Simulation summary

| Compound | System | Functional | Remark | ΔE$_{des}$ of the etch product [eV] |
|---|---|---|---|---|
| CuCl (110) surface | reaction Cu(HCOO)* → Cu vacancy + Cu(HCOO)(g) at a top Cu atom (originally bonded to 3 Cl), 1.60 nm² cell | HSE06-D3(BJ)//r2SCAN+rVV10 | not checked against measurements; the whole slab distorted, so it may not be the real surface | 2.64 |
| HfF$_{4}$ (100) with one HfF$_{4}$ unit added | reaction Hf(NMe2)2* + 2 F* → HfF2(NMe2)2(g) at the added Hf atom (originally bonded to 6 F), 1.52 nm² cell | rev-vdW-DF2//r2SCAN+rVV10 | not checked against measurements | 1.71 |
| GaF3(01-12) at its fivefold site | reaction Ga(dmae)2* + F* → Ga vacancy + GaF(dmae)2(g) (dmae = 2-dimethylaminoethoxide) at a top Ga atom (originally bonded to 5 F), 2.01 nm² cell | rev-vdW-DF2//r2SCAN+rVV10 | not checked against measurements; a state may be metastable | 4.77 |
| 6-fold site of α-AlF$_{3}$(01$\bar{1}$2) | reaction Al(tfac)3* → Al vacancy + Al(tfac)3(g) (tfac = trifluoroacetylacetonate) at a top Al atom (originally bonded to 6 F), 1.92 nm² cell | r2SCAN+rVV10 | not checked against measurements; a state may be metastable | 3.93 |
| β-ZrF$_{4}$(100) with one extra ZrF$_{4}$ unit | reaction Zr(OH)* + 3 F* → ZrF3(OH)(g) at the added Zr atom (originally bonded to 6 F), 1.54 nm² cell | r2SCAN+rVV10 | not checked against measurements | 2.34 |
| fluorinated bixbyite Y2O3(111), with 3.1 F per nm² | reaction Y(OCH3)2* + F* → Y vacancy + YF(OCH3)2(g) at a top Y atom (originally bonded to 3 O and 3 F), 1.94 nm² cell | rev-vdW-DF2//r2SCAN+rVV10 | not checked against measurements | 7.94 |
| MgF2(110) | reaction Mg(C2H5)2* → Mg vacancy + Mg(C2H5)2(g) at a top Mg atom (originally bonded to 5 F), 1.58 nm² cell | r2SCAN+rVV10 | not checked against measurements | 3.35 |
| NiF$_{2}$ (110) surface | reaction Ni(OCH3)* + F* → Ni vacancy + NiF(OCH3)(g) at a top Ni atom (originally bonded to 5 F), 1.20 nm² cell | RPBE//r2SCAN+rVV10 | not checked against measurements | 2.44 |